Calculated properties

N DB with three Ga back bonds near the SiO2/GaN interfaces on the polar faces, 0.9 Å into the GaN from interface 2, the N face, (000-1), of GaN against SiO2, total charge 0, reaction: N• + H2 → N-H + H
functional: LC-ωPBE
remark: one path at one site in one model; a higher saddle may be missing; not checked against measurements
energy of the transition state relative to the neutral dangling bond alone and H2 in the gas: 1.16 eV